Calculated properties

1. Si: the Si(001) surface with 1 B and 1 C added, structure 4a8a51: PBEsol relative energy (starting structure = 0) 0.28 eV